Task: estimate the r2SCAN molecular dynamics result for the recoil ejection of Br from the surface of (110) surface of copper, initially bare, with 8.4 bromine atoms added per square nanometer (individual trajectory of bromine recoiling perpendicularly outward from 0.16 Å below the slab's highest atom, initial kinetic energy 3.157 eV, 5 Br–Cu bonds to the surface, 0 K, 0.72 nm² cell) (remark: may be off, as the trajectory didn't conserve energy well).
Answer: site-projected magnetic moment of the Br (atomic spheres) at 21.55 fs 0.00 Bohr magnetons, site-projected magnetic moment of the Br (atomic spheres) at 39.99 fs 0.00 Bohr magnetons, site-projected magnetic moment of the Br (atomic spheres) at 65.42 fs 0.00 Bohr magnetons, site-projected magnetic moment of the Br (atomic spheres) at 95.85 fs 0.00 Bohr magnetons, site-projected magnetic moment of the Br (atomic spheres) at 125.35 fs 0.00 Bohr magnetons and site-projected magnetic moment of the Br (atomic spheres) at 167.2 fs 0.00 Bohr magnetons